DFT results

Calculations on the (100) surface of CoNi2Al4 (C2/m) (8.8 Å film) with vdW-DF3-opt2 (remark: doubtful: it includes the strain energy of another functional's geometry) yield a surface energy of 1.7 J/m2.
With r2SCAN+SOC, we obtain for Ti$_2$MoAl(110) (P4/mmm) (13.7 Å thick film) a surface energy of 2.3 J/m2.